At the DFT-PBEsol level, the trigonal PtRh2 (0001) surface [P-3m1] (13.2 Å film) shows a work function Φ of 5.3 eV.

At the DFT-PBEsol level, the orthorhombic AgMo6 (010) surface [Fmmm] (4.4 Å film) shows a work function Φ of 4.5 eV.

According to DFT (LDA), the hexagonal CuUGe (11-20) surface [P-6m2] (8.2 Å film) has a work function Φ of 4.1 eV.

At the DFT-HSE06 level, the tetragonal YMg5Ca2 (100) surface [I4/mmm] (8.0 Å film) shows a work function Φ of 3.4 eV.

According to HISS, the monoclinic Cu2SiTe3 (010) surface [Cc] (6.2 Å film) (remark: doubtful) has a work function Φ of 5.6 eV.

According to SOGGA, a (110)-oriented film of Al2NiRh (about 12 Å thick) has a work function Φ of 4.9 eV.

At the DFT-r2SCAN level, iodine incorporated on the selenium sublattice in a sheet of VSe2 (4.17% I) (remark: doubtful) shows a work function Φ of 5.1 eV.

At the DFT-HSE06 level, the tetragonal Bi4Ti (100) surface [P4/mcc] (13.9 Å film) shows a work function Φ of 4.4 eV.